Computed values

At the r2SCAN level, ZrCoRu2B [P4/mmm] shows an average volume per atom of 13.2 Å3/atom.

At the r2SCAN level, lanthanum orthoantimonate [C2/c] shows a DOS effective mass m_d* of the conduction band of 0.48 mₑ, a N_C (300 K) of 8.3e+18 cm^-3, an energy separation to the next conduction band of 0.94 eV, an effective mass of holes of 3.0 mₑ, a density of states effective mass of holes of 6.1 mₑ and a valence band effective density of states N_v at 300 K of 3.7e+20 cm^-3.

At the r²SCAN+U level, KMnH2BP2O9 [P2_1/c] shows an electron band mass of 0.55 mₑ.

According to r²SCAN+U, RbKUF6 (rubidium potassium uranium fluoride) [P-31c] has a number of electrons in occupied 5f states per U atom of 2.7, a uranium 5f band centre (filled states only, valence band top at zero) of -1.28 eV, a number of electrons in occupied 2p states per F atom of 5.5 and a fluorine 2p band centre (filled states only, valence band top at zero) of -4.85 eV.

At the r²SCAN shifted to the HSE06 gap level, CaCuP2O7 [P2_1/c] shows an index of refraction at 589 nm approximately perpendicular to the bc-plane of 1.64, a refractive index n_b at 589 nm of 1.68 and a n(589 nm) at 8° from c of 1.69.

At the r2SCAN level, Ti4NiZn5 intermetallic [P4/mmm] shows a real part of the dielectric constant at a wavelength of 633 nm of -0.77 and an ε_2 at 633 nm of 17.

At the r²SCAN+rVV10 level, LiTlThCl6 (lithium thallium thorium chloride) [P-31c] shows an absolute value of the nuclear quadrupole coupling constant of chlorine of 5.14 MHz and a highest pure quadrupole resonance frequency of chlorine of 2.91 MHz.

At the r2SCAN level, RbMo3Se3 (rubidium molybdenum selenide) [P6_3/m] shows a Mo 4d PDOS at E_F (states/eV/Mo atom) of 0.020 and a Se 4p PDOS at E_F (states/eV/Se atom) of 0.003.

At the r2SCAN level, MgZr2Zn2 intermetallic [P4/mbm] shows a density of electronic states at ε_F of 0.56 per eV per atom.

According to r²SCAN+rVV10, C12H22N6O10 [P-1] has a C24 of -2.0 GPa, a C25 of 2.3 GPa, a C26 of 1.5 GPa, a C34 of 3.0 GPa, a C35 of -1.0 GPa and a C36 of 0.1 GPa.

According to r2SCAN, ScMo6S8 (scandium molybdenum sulfide) [R-3] has a number of electrons in occupied 3d states per Sc atom of 1.5, an occupied Sc 3d band center relative to the Fermi level of -3.16 eV, a number of electrons in occupied 4d states per Mo atom of 5.2, an occupied Mo 4d band center relative to the Fermi level of -2.68 eV, a number of electrons in occupied 3p states per S atom of 4.5 and an occupied S 3p band center relative to the Fermi level of -3.97 eV.

According to r2SCAN, Ag2MoO5 [C2/c] has a splitting between the top valence band and the next same-spin band of 0.28 eV.

At the r²SCAN+U shifted to the HSE06 gap level, RbLuNiO3 [Cmcm] shows a n (E ∥ a, λ = 589 nm) of 1.90, a refractive index n_b at 589 nm of 1.80 and a refractive index n_c at 589 nm of 1.94.

At the r2SCAN level, LaSc5In6 [Immm] shows a ratio of absorption cross-section to particle volume for a small sphere suspended in water at wavelengths of 400 to 700 nm of 16 μm²/μm³ and a ratio of absorption cross-section to particle volume for a small sphere suspended in water at wavelengths of 700 to 1350 nm of 4.3 μm²/μm³.

At the r2SCAN level, MgRh4Zn2Al intermetallic [P4/mmm] shows a density of electronic states at ε_F of 0.37 per eV per atom.

According to r2SCAN, Tl3Mg2F7 (thallium magnesium fluoride) [I4/mmm] has a nearest-neighbour Mg–F distance of 1.97 angstrom and a nearest-neighbour Tl–F distance of 2.85 angstrom.